Computed values

A surface Hf atom (bonded to 6 O, and to N of the adsorbate; 1.1 Å below the adsorbate-free surface's top heavy atom) beside intact adsorbed SiMe2(NMe2)2 on bare, unpassivated (1̄11) surface of the monoclinic polymorph of HfO₂ (0.76 nm⁻² coverage) was studied in PBEsol ΔSCF on r2SCAN+rVV10 geometries (remark: its lab check passed, but had no case like this; its calibration, in a metal, may not carry over; at best metastable, as a reacted form is lower; less sure for a transition metal in a compound), where its Hf 4f7/2 binding energy (referenced to the vacuum level of the adsorbate-free surface, calibrated to one measured line) equals 21.41 eV.